Compound; System; Functional; Remark; Harmonic free energy of adsorption at 10 Pa and 200 °C [eV]; Harmonic free energy of adsorption at 10 Pa and 300 °C [eV]; Harmonic free energy of adsorption at 10 Pa and 400 °C [eV]
H₂O* on Si-terminated C54-TiSi₂(111); -; rev-vdW-DF2; this method missed its lab check on binding energies; 0.76; 0.98; 1.19
Si-terminated HfSi(210) slab with Si₂H₆ adsorbed (bulk axes b < c < a); -; RPBE//rev-vdW-DF2; the same calculation in rev-vdW-DF2 missed its lab check on binding energies; 0.63; 0.90; 1.17
Rh(acac)3 on Rh(111); acac: acetylacetonate; r²SCAN+rVV10//rev-vdW-DF2; "the same calculation in rev-vdW-DF2 missed its lab check on binding energies; the slab's lower magnetic state isn't used"; -1.55; -1.17; -0.79
Al(C2H5)2(CH3O) adsorbed on Al-terminated Al3Ta(110); -; optB88-vdW//rev-vdW-DF2; "the same calculation in rev-vdW-DF2 missed its lab check on binding energies; some starts fell apart, so it may be short-lived"; -0.67; -0.37; -0.06
Al(CH₃)Cl₂/W(110) adsorption system; -; r²SCAN+rVV10//rev-vdW-DF2; "the same calculation in rev-vdW-DF2 missed its lab check on binding energies; some starts fell apart, so it may be short-lived"; -1.36; -1.10; -0.84
N2 adsorbed on Si-terminated TiSi(210) (axes b < c < a); -; optB88-vdW//rev-vdW-DF2; the same calculation in rev-vdW-DF2 missed its lab check on binding energies; 0.36; 0.58; 0.79
MoF5 adsorbed on Si-terminated hexagonal MoSi2(10-11); -; rev-vdW-DF2; "this method missed its lab check on binding energies; the surface itself rearranges"; -0.83; -0.53; -0.23
SiCl₃OC(CH₃)(CHC(CH₃)(O)) adsorbed on Si-terminated CoSi₂(111); -; rev-vdW-DF2; "this method missed its lab check on binding energies; a lower, chelated state may have been missed"; 0.29; 0.61; 0.92